Calculated properties

r2SCAN with the coupling to phonons run on Ni1 Ti2 Zr1 (Cmcm), spin-orbit: if heavy finished: Sommerfeld coefficient γ (r2SCAN, SOC-corrected where applicable) = 19.75 mJ/(mol K²)